1. IrF4 (space group No. 43), (100) slab, 11.7 Å film: r²SCAN surface energy γ 0.7 J m⁻²
2. MgVI4 (space group No. 166), Sr_Mg center, 1 in 4: LDA (remark: doubtful: it includes the strain energy of another functional's geometry) substitution energy E_sub -1.4 eV
3. Ag3AsO4 (space group P-43n): BEEF-vdW D(E) averaged from about 0.4 eV below to about 0.4 eV above EF 0.286 states/eV per atom
4. ordered Mg2Al0.5Ga1.5S5 (space group No. 8): MACE-MPA-0+D3(BJ) (machine-learned potential) ΔEf -1.2 eV per atom
5. LaRu4Cu3O12 (space group Im-3), P substituting for O, 1 in 24: r²SCAN substitution energy E_sub 3.0 eV
6. BeZnS2 (space group Pmc21), (010) surface, 12.5 Å film: HSE06 valence band maximum below the vacuum level 6.6 eV
7. NiPd2Zn3 (space group No. 123): PBEsol D(E) averaged from about 0.4 eV below to about 0.4 eV above EF 0.292 states/eV per atom
8. Ag2S (space group P212121), (001) surface, 3.5 Å film: r²SCAN theoretical band gap 0.6 eV; vs observed: bulk Ag2S (P21/c): band gap = 1.0 eV (300 K)